r²SCAN-D4//ωB97X-D3(BJ) predicts that the product complex for the gas-phase ligand-exchange reaction HfF4 + In(CH3)3 → Hf(CH3)F3 + In(CH3)2F (singlet) (remark: not checked against measurements) has an enthalpy relative to the separated reactants at 298 K of -79.6 kJ/mol. r²SCAN-D4//ωB97X-D3(BJ) predicts that the product complex for the gas-phase ligand-exchange reaction Ta(CH3O)5 + AlCl3 → Ta(CH3O)4Cl + Al(CH3O)Cl2 (singlet) (remark: not checked against measurements) has an enthalpy relative to the separated reactants at 298 K of -246.1 kJ/mol. r²SCAN-D4//ωB97X-D3(BJ) gives the reactant-side complex on the gas-phase abstraction pathway from Si(CH3)4 + O to Si(CH2)(CH3)3 + OH (triplet) (remark: not checked against measurements) an enthalpy relative to the separated reactants at 298 K of -2.6 kJ/mol. PW6B95-D3(BJ)//ωB97X-D3(BJ) predicts that the entrance-channel complex of the gas-phase WO2Cl2 + H2O2 → WO2(OOH)Cl + HCl protolysis (singlet) (remark: not checked against measurements) has an enthalpy relative to the separated reactants at 298 K of -41.1 kJ/mol. ωB97M-V//ωB97X-D3(BJ) predicts that the product complex of the gas-phase protolysis NbH2F3 + H2 → NbH3F2 + HF (singlet) (remark: not checked against measurements) has an enthalpy relative to the separated reactants at 298 K of 82.2 kJ/mol. PBE0-D3(BJ)//ωB97X-D3(BJ) gives the reactant complex of the gas-phase ligand exchange NiH(tmeda)Cl + AlH3 → NiH2(tmeda) + AlH2Cl (triplet; tmeda: tetramethylethylenediamine) (remark: not checked against measurements; a ground state's spin is unsure) an enthalpy relative to the separated reactants at 298 K of -159.8 kJ/mol. r²SCAN-D4//ωB97X-D3(BJ) gives the product complex of the gas-phase ligand exchange WH3(O)F + AlH3 → WH4(O) + AlH2F (singlet) (remark: not checked against measurements) an enthalpy relative to the separated reactants at 298 K of -182.1 kJ/mol. r²SCAN-D4//ωB97X-D3(BJ) predicts that the entrance-channel complex of the gas-phase Ti(CH3O)2Br2 + CH3OH → Ti(CH3O)3Br + HBr protolysis (singlet) (remark: not checked against measurements) has an enthalpy relative to the separated reactants at 298 K of -52.4 kJ/mol. ωB97M-V//ωB97X-D3(BJ) predicts that the reactant complex of the gas-phase abstraction Co(Me-amd)2 + H → Co(CH3NC(CH3)NCH2)(Me-amd) + H2 (triplet; Me-amd: N,N'-dimethylacetamidinate) (remark: not checked against measurements) has an enthalpy relative to the separated reactants at 298 K of -93.4 kJ/mol. PW6B95-D3(BJ)//ωB97X-D3(BJ) gives the product complex for the gas-phase ligand-exchange reaction HfHI3 + SiH4 → HfH2I2 + SiH3I (singlet) (remark: not checked against measurements) an enthalpy relative to the separated reactants at 298 K of 84.2 kJ/mol. PW6B95-D3(BJ)//ωB97X-D3(BJ) predicts that the product complex for the gas-phase ligand-exchange reaction WO2Cl2 + Ga(CH3)3 → WO2(CH3)Cl + Ga(CH3)2Cl (singlet) (remark: not checked against measurements) has an enthalpy relative to the separated reactants at 298 K of -117.4 kJ/mol. PW6B95-D3(BJ)//ωB97X-D3(BJ) predicts that the product complex of Sc(N(CH3)2)3 + HBr → Sc(N(CH3)2)2Br + HN(CH3)2 (gas-phase protolysis) (singlet) (remark: not checked against measurements) has an enthalpy relative to the separated reactants at 298 K of -264.2 kJ/mol. PW6B95-D3(BJ)//ωB97X-D3(BJ) gives the post-reactive complex in the gas-phase reaction of Ir(OH)2F4 with H2O to give Ir(OH)3F3 and HF (quartet) (remark: not checked against measurements; strong spin-orbit coupling is left out) an enthalpy relative to the separated reactants at 298 K of -59.6 kJ/mol. PBE0-D3(BJ)//ωB97X-D3(BJ) predicts that the pre-reaction complex of the gas-phase ligand exchange Ga(C2H5)F2 + Zn(C2H5)2 → Ga(C2H5)2F + Zn(C2H5)F (singlet) (remark: not checked against measurements) has an enthalpy relative to the separated reactants at 298 K of -39.7 kJ/mol. ωB97M-V//ωB97X-D3(BJ) gives the product adduct Sb(N(CH3)2)2(NH2NH)···HN(CH3)2 of the gas-phase protolysis of Sb(N(CH3)2)3 by N2H4 (singlet) (remark: not checked against measurements) an enthalpy relative to the separated reactants at 298 K of -25.3 kJ/mol. r²SCAN-D4//ωB97X-D3(BJ) predicts that the pre-reaction complex of the gas-phase insertion MoCl4 + SiHCl → Mo(SiHCl2)Cl3 (triplet) (remark: not checked against measurements) has an enthalpy relative to the separated reactants at 298 K of -91.2 kJ/mol.